KMnBe₃As₃ (P4mm); DFT-r2SCAN; largest atomic moment: 3.74 μB; magnetisation: 0.00 T; lead of parallel spins over the best other order: -443 meV per magnetic atom
(POCl₃)(Cl₂) (P-1); r2SCAN+D4; energy of formation: -0.93 eV/atom
CuTeSeBr (P2₁2₁2₁); r2SCAN+rVV10; energy of formation: -0.24 eV/atom
Cs₅Co₂O₇ (Fmmm); r2SCAN+U; energy of formation: -1.30 eV/atom
Cs₂BeTe₂ (Ibam); r2SCAN+rVV10; density: 4.50 g/cm³; energy above competing phases: -37 meV/atom; cohesive energy: 3.09 eV/atom
ZrH₃ (R-3c); DFT-r2SCAN; energy of formation: -0.28 eV/atom
ordered FeSe₀.₅S₁.₅ (R-3); DFT-r2SCAN; volume: 13.9 Å³/atom
RaRu₂O₆ (P-31m); DFT-r2SCAN; energy of formation: -1.58 eV/atom
Eu2InC (P4/mmm); DFT-r2SCAN; volume: 26.9 Å³/atom
BaGd2O4 (Pnma); DFT-HSE06; calculated band gap: 4.71 eV
RbCuZnS₂ (I-4m2); HSEsol; calculated least direct gap: 2.46 eV; density: 4.51 g/cm³; energy above competing phases: -3 meV/atom; vs lab value: RbCuZnS2 (tetragonal): density 4.34 g/cm³ (calculated from X-ray cell)
U3Ni6Si2 (Im-3m); DFT-r2SCAN (remark: the magnetic order is undecided); net moment: 0.00 μB/atom
TlPO₂F₂ (P2₁/m); rev-vdW-DF2; density: 4.77 g/cm³; energy above competing phases: 3 meV/atom
defect chalcopyrite ZnGa₂S₄ (I-4); DFT-r2SCAN; density: 3.77 g/cm³; cohesive energy: 3.60 eV/atom; vs lab value: density 3.8 g/cm³ (defect chalcopyrite, structure assignment uncertain)
MnScO₃ (R3m); r2SCAN+U+rVV10; calculated least direct gap: 1.26 eV
GdZnPO (R-3m); DFT-r2SCAN; shear modulus: 60 GPa; Young's modulus: 152 GPa